Computed values

[r2SCAN meta-GGA] ReAu11Bi6Sb12Te6(01-11) (P-3): E_surf = 0.41 J/m²
[r2SCAN meta-GGA] Mg8PtCd7Sn16P32 (P-4), (110) surface: E_surf = 0.74 J/m²
[r2SCAN meta-GGA] RhAsSe (P213), (210) surface: E_surf = 1.42 J/m²
[r2SCAN meta-GGA] Os2Ga5Si(111) (Pc): E_surf = 1.10 J/m²
[r2SCAN meta-GGA] Ti2GeSi3(113) (Amm2): E_surf = 1.44 J/m²
[r2SCAN meta-GGA] CoAsS (P213), (221) surface, no spin (remark: may be polar): E_surf = 1.54 J/m²
[r2SCAN meta-GGA] CrAl2C2(010) (C2): E_surf = 1.93 J/m²
[r2SCAN meta-GGA] Zr2Ge3(001) (Pmmn): E_surf = 1.17 J/m²
[r2SCAN meta-GGA] ZnAu2GeO4 (I-42d), (105) surface: E_surf = 0.99 J/m²
[r2SCAN meta-GGA] CrB-type ZrAl (Cmcm), (010) surface: E_surf = 1.91 J/m²
[r2SCAN+rVV10] Nb3V2Ge3C(11-20) (P63/mcm): E_surf = 2.30 J/m²
[r2SCAN+rVV10] Cs2PdTe2(010) (Pmmn): E_surf = 0.41 J/m²
[DFT (PBEsol)] NaCo3O6(001) (C2/m): E_surf = 0.43 J/m²
[r2SCAN meta-GGA] Ni2BeSi (Fm-3m), (331) surface, no spin: E_surf = 1.91 J/m²
[r2SCAN+rVV10] La3AgSnS7(0001) (P63): E_surf = 0.86 J/m²
[r2SCAN+rVV10] In4SnS8 (R3m), (02-21) surface: E_surf = 0.46 J/m²
[r2SCAN+D4] SbAsO4(001) (P21/m): E_surf = 0.23 J/m²
[r2SCAN meta-GGA] Pt4ZnGa4Si3(111) (P-43m): E_surf = 1.00 J/m²
[r2SCAN meta-GGA] ZrTaRu2SbTe(113) (P-4m2): E_surf = 1.78 J/m²
[r2SCAN+rVV10] CaO2(210) (Pa-3): E_surf = 1.00 J/m²
[r2SCAN meta-GGA] ScCoSb (F-43m), (110) surface: E_surf = 1.24 J/m²
[r2SCAN meta-GGA] Ta4FeSi(310) (P4/mcc): E_surf = 2.95 J/m²
[DFT-LDA] YPd5Hg2 (I4/mmm), (001) surface: E_surf = 1.47 J/m²
[r2SCAN meta-GGA] ZrIr (Pmma), (111) surface: E_surf = 1.81 J/m²